scandium disilicide in C2/c, W-on-Sc substitution, substitution level 1/16 / r2SCAN meta-GGA / electronic DOS in a window of about ±0.4 eV centered on the Fermi energy: 0.340 states/eV per atom
(001) NiAu6Cu5 surface in Immm, 6.0 Å thick / HSE06 hybrid DFT (remark: doubtful) / WF: 4.8 eV
Hf4AuC2P in P-6m2 / DFT (PBEsol) / theoretical E_gap: 0.0 eV
La4BiAsPTe in P2/m / HSE06 hybrid DFT / average volume per atom: 32 A^3/atom